Simulation summary

tetragonal GaInSe<sub>4</sub>Zn (I-4, #82) by DFT-LDA → formation energy -0.6 eV per atom